According to r²SCAN+rVV10, the etch step (*O)3Si(CH3) + HCl(g) → (*O)2SiCl(CH3) + *OH (HCl breaking the Si-O back bond) on a-SiO2 (4.1 Si-CH3/nm²) (Si site with initial Si-O bond lengths of 1.61, 1.64 and 1.66 Å and Si-C of 1.84 Å, cleavage of the 1.66 Å bond, 1.45 nm² surface cell) (remark: one patch of a glass that a learned potential made; one site of one small amorphous model; charges from the smooth valence density) has a q_Bader(reacting O) at the TS of -1.55 e, a q_Bader(reacting Si) at the TS of 3.01 e, a q_Bader(reacting Cl) at the TS of -0.72 e and a q_Bader(reacting H) at the TS of 0.68 e. According to r²SCAN+rVV10, the reaction Mo(CO)6 → Mo(CO)5* + CO at a full inhibitor layer of (dimethylamino)dimethyl(octyl)silane (bound by SiMe2(nOct)(NMe2) + H* → SiC10H23* + C2H7N; 2.7 per nm²), less one molecule per cell, on a-Al2O3 with an OH site density of 7.2 sites/nm² (supercell area of 1.11 nm²) (remark: an unconfirmed saddle; one patch of a glass that a learned potential made; the slab has a lower form) has a Bader partial charge on the reacting O atom in the transition-state structure of -1.44 e, a Bader partial charge on the reacting Mo atom in the transition-state structure of 1.49 e and a Bader partial charge on the reacting C atom in the transition-state structure of 1.08 e. According to r²SCAN+rVV10, the reaction [C4H10O3P]H* + Hf(NEtMe)4 → [C4H10O3P]Hf(NEtMe)3* + HNEtMe (Hf(NEtMe)4 = tetrakis(ethylmethylamido)hafnium) at a full inhibitor layer of butylphosphonic acid (bound by BuPO3H2 → PC4H10O3* + ½ H2; 5.4 per nm²), less one molecule per cell, on clean W(110) surface (supercell area of 1.48 nm²) (remark: an unconfirmed saddle; the reference layer relaxed to a lower form) has a Bader partial charge on the reacting O atom in the transition-state structure of -1.49 e, a Bader partial charge on the reacting H atom in the transition-state structure of 0.61 e, a Bader partial charge on the reacting Hf atom in the transition-state structure of 2.39 e and a Bader partial charge on the reacting N atom in the transition-state structure of -1.26 e. According to r²SCAN+rVV10, the reaction O-H* + Ru(tmm)(CO)3 → O-Ru(CO)3(tmm·H)* (Ru(tmm)(CO)3 = tricarbonyl(trimethylenemethane)ruthenium) at a full inhibitor layer of (dimethylamino)trimethylsilane (bound by SiMe3(NMe2) + H* → SiC3H9* + C2H7N; 3.4 per nm²), less one molecule per cell, on a-TiO2 with an OH site density of 4.1 sites/nm² (supercell area of 1.46 nm²) (remark: one patch of a glass that a learned potential made) has a Bader partial charge on the reacting O atom in the transition-state structure of -1.17 e, a Bader partial charge on the reacting H atom in the transition-state structure of 0.50 e, a Bader partial charge on the reacting Ru atom in the transition-state structure of 1.02 e and a Bader partial charge on the reacting C atom in the transition-state structure of -0.19 e. At the r²SCAN+rVV10 level, the reaction O-H* + Hf(MeCp)2Me2 → O-Hf(MeCp)Me2* + MeCpH (Hf(MeCp)2Me2 = dimethylbis(methylcyclopentadienyl)hafnium) on β-Si3N4(0001) with mixed OH/NH termination (6.0 and 6.0 groups per nm², respectively) (supercell area of 1.50 nm²) (remark: the slab has a lower form) shows a Bader partial charge on the reacting O atom in the transition-state structure of -1.58 e, a Bader partial charge on the reacting H atom in the transition-state structure of 0.18 e and a Bader partial charge on the reacting Hf atom in the transition-state structure of 2.23 e. According to r²SCAN+rVV10, the reaction O-H* + HfI4 → O-HfI3* + HI at a full inhibitor layer of acetylacetone (enol) (bound by Hacac + OH* → C5H7O2* + H2O; 3.3 per nm²), less one molecule per cell, on a-HfO2 with an OH site density of 6.7 sites/nm² (supercell area of 1.19 nm²) (remark: an unconfirmed saddle; one patch of a glass that a learned potential made) has a Bader partial charge on the reacting O atom in the transition-state structure of -1.26 e, a Bader partial charge on the reacting H atom in the transition-state structure of 0.09 e, a Bader partial charge on the reacting Hf atom in the transition-state structure of 2.38 e and a Bader partial charge on the reacting I atom in the transition-state structure of -0.06 e. At the r²SCAN+rVV10 level, the reaction O-H* + Hf(MeCp)2Me2 → O-Hf(MeCp)2Me* + CH4 (Hf(MeCp)2Me2 = dimethylbis(methylcyclopentadienyl)hafnium) on a-Ta2O5 with an OH site density of 4.7 sites/nm² (supercell area of 1.27 nm²) (remark: one patch of a glass that a learned potential made; the saddle covers only part of the step; the slab has a lower form) shows a Bader partial charge on the reacting O atom in the transition-state structure of -1.15 e, a Bader partial charge on the reacting H atom in the transition-state structure of 0.50 e, a Bader partial charge on the reacting Hf atom in the transition-state structure of 2.17 e and a Bader partial charge on the reacting C atom in the transition-state structure of -0.51 e. At the r²SCAN+rVV10 level, the reaction O-[C3H9Si]* + Hf(NMe2)4 → O-Hf(NMe2)3* + [C3H9Si]NMe2 (Hf(NMe2)4 = tetrakis(dimethylamido)hafnium) at a full inhibitor layer of (dimethylamino)trimethylsilane (bound by SiMe3(NMe2) + H* → SiC3H9* + C2H7N; 3.4 per nm²), less one molecule per cell, on a-InGaZnO4 with an OH site density of 6.9 sites/nm² (supercell area of 1.16 nm²) (remark: one patch of a glass that a learned potential made; the slab has a lower form) shows a Bader partial charge on the reacting O atom in the transition-state structure of -1.41 e, a Bader partial charge on the reacting Si atom in the transition-state structure of 3.01 e, a Bader partial charge on the reacting Hf atom in the transition-state structure of 2.48 e and a Bader partial charge on the reacting N atom in the transition-state structure of -1.42 e. At the r²SCAN+rVV10 level, the reaction O-H* + ZrCp(NMe2)3 → O-Zr(C5H5)(NMe2)2* + HNMe2 (first ligand exchange) on hydroxylated wurtzite ZnO(0001), OH_br density = 5.6 nm⁻² (br = bridging) (surface supercell of 1.08 nm²) (remark: other bonds change too; the polar slab has an unscreened field) shows a q_Bader of the reacting O atom at the TS of -1.27 e, a q_Bader of the reacting H atom at the TS of 0.57 e, a q_Bader of the reacting Zr atom at the TS of 2.43 e and a q_Bader of the reacting N atom at the TS of -1.21 e. At the r²SCAN+rVV10 level, the reaction O-H* + MoCl5 → O-MoCl4* + HCl at a full inhibitor layer of butylphosphonic acid (bound by BuPO3H2 + OH* → PC4H10O3* + H2O; 4.5 per nm²), less one molecule per cell, on hydroxylated m-ZrO2(-111), bridging OH coverage 4.5 nm⁻² (supercell area of 1.33 nm²) (remark: an unconfirmed saddle; the reference layer relaxed to a lower form) shows a Bader partial charge on the reacting O atom in the transition-state structure of -1.06 e, a Bader partial charge on the reacting H atom in the transition-state structure of 0.53 e, a Bader partial charge on the reacting Mo atom in the transition-state structure of 2.18 e and a Bader partial charge on the reacting Cl atom in the transition-state structure of -0.52 e. According to r²SCAN+rVV10, the reaction RuO4 → RuO3* + O* at a full inhibitor layer of ethanol (bound by EtOH → C2H5O* + ½ H2; 5.7 per nm²), less one molecule per cell, on clean Ru(0001) surface (supercell area of 1.57 nm²) (remark: an unconfirmed saddle; other bonds change too; the inhibitors move aside, over an unknown barrier) has a Bader partial charge on the reacting O atom in the transition-state structure of -0.94 e. At the r²SCAN+rVV10 level, the reaction MoO2Cl2 → MoOCl2* + O* at a full inhibitor layer of thiophene (bound by thiophene → C4H4S*; 2.6 per nm²) on bare Mo(110) (1.54 nm² cell) shows a Bader partial charge on the reacting O atom in the transition-state structure of -1.13 e.